First-principles data

Crystal  Space group  System  Theory  Remark  Result
PtSBr2  P21/m  -1% biaxial strain in the (100) plane  r2SCAN+rVV10  -  d_max from Pt to its first coordination shell 2.504 Å; lattice strain Δd/d0 of the (100) planes 1.187 %
Cr1 Pt4 V1  Pmmm  -3% axial strain in the [010] direction  DFT (r2SCAN)  doubtful  d_max from Pt to its first coordination shell 2.929 Å; mean strain normal to the load axis 1.292 %
orthorhombic PtGe  -  biaxial ε∥ = -1.5%, (001) plane  DFT (r2SCAN)  -  d_max from Pt to its first coordination shell 3.021 Å; lattice strain Δd/d0 of the (001) planes 1.683 %
Ca1 Ge1 Pt1  Imm2  under an applied pressure of 3 GPa  DFT (r2SCAN)  -  d_max from Pt to its first coordination shell 2.541 Å; change in cell volume -2.935 %
Pt6 Ta1 V1  Cmmm  biaxial ε∥ = +2.4%, (001) plane  DFT (r2SCAN)  -  d_max from Pt to its first coordination shell 2.835 Å; lattice strain Δd/d0 of the (001) planes -1.519 %
MoPt2-type VPt2  -  biaxial ε∥ = +1%, (001) plane  DFT (r2SCAN)  -  d_max from Pt to its first coordination shell 2.809 Å; lattice strain Δd/d0 of the (001) planes -0.855 %
Mn1 Ni4 Pt1  Cmmm  -0.75% axial strain in the [100] direction  DFT (r2SCAN)  -  d_max from Pt to its first coordination shell 2.608 Å; mean strain normal to the load axis 0.275 %
Pd1 Pt1 Se4  C2/m  biaxial ε∥ = -0.75%, (100) plane  r2SCAN+D3(BJ)  -  d_max from Pt to its first coordination shell 2.511 Å; lattice strain Δd/d0 of the (100) planes 1.323 %